{"compound": "TaCuZnGa", "space_group": "No. 47", "method": "r²SCAN", "electron occupation of the 4s subshell per gallium atom": 1.2, "centre of gravity of the occupied Ga 4s states with respect to the Fermi energy [eV]": -7.11, "electron occupation of the 4p subshell per gallium atom": 2.7, "centre of gravity of the occupied Ga 4p states with respect to the Fermi energy [eV]": -3.66}
{"compound": "AgGeF6", "space_group": "No. 12", "method": "r2SCAN+rVV10 shifted to the HSE06 gap", "computed absorption onset relative to the band gap [eV]": 0.72, "absorption threshold for vertical transitions at α = 10 μm⁻¹ [eV]": 3.33, "linear absorption coefficient (direct transitions, 589 nm) [per μm]": 0.00, "ideal solar cell efficiency for a 0.5 μm thick absorber with direct absorption only [%]": 4.8}
{"compound": "Na3CmF8", "space_group": "I4/mmm", "method": "r²SCAN", "ΔEf [eV atom⁻¹]": -2.99}
{"compound": "CaSc2Ga6", "space_group": "No. 71", "method": "r²SCAN", "ωp [eV]": 2.18, "rms Fermi velocity ⟨v_F²⟩^(1/2) [×10⁵ m/s]": 4.04, "λ × ρ0 [×10⁻¹⁶ Ω m²]": 44.5, "ħω_p,min [eV]": 1.74, "largest intraband plasma frequency [eV]": 2.70, "product of resistivity and electron mean free path along the most favourable axis [×10⁻¹⁶ Ω m²]": 31.3}